Computed values

At the r2SCAN meta-GGA level, RuAl (CsCl prototype), Σ5 (210)[001] symmetric tilt grain boundary, interstitial O (one solute atom per 1.19 nm²) (remark: not checked against measurements) shows a minimum segregation energy over all sites, referenced to an interstitial site in bulk RuAl (negative = attractive) of -0.73 eV.
According to r2SCAN meta-GGA, interstitial F at the coincidence interface of RuAl(110) with N-terminated TiN(111) (one solute atom per 1.64 nm², matched at 13:21 surface cells, rotated by 11.3°, TiN strained by 1.7% and -1.2%) (remark: not checked against measurements; an idealized interface, with no sites tried inside the TiN; a lower, rearranged form isn't counted) has a minimum segregation energy over all sites, referenced to an interstitial site in bulk RuAl (negative = attractive) of -1.70 eV.
According to r2SCAN meta-GGA, interstitial C at the coincidence interface of RuAl(110) with Ta-terminated WC-type TaN(0001) (one solute atom per 1.51 nm², matched at 6:10 surface cells, rotated by 24.7°, TaN strained by 1.6% and -0.5%) (remark: not checked against measurements; an idealized interface, with no sites tried inside the TaN) has a minimum segregation energy over all sites, referenced to an interstitial site in bulk RuAl (negative = attractive) of -1.26 eV.
At the RPBE level, interstitial B segregated to the RuAl(110)/3C-SiC(111) interface with Si termination of the SiC (one solute atom per 1.64 nm², matched at 13:20 surface cells, rotated by 16.1°, SiC strained by 0.8% and -1.3%) (remark: not checked against measurements; an idealized interface, with no sites tried inside the SiC) shows a minimum segregation energy over all sites, referenced to an interstitial site in bulk RuAl (negative = attractive) of -1.30 eV.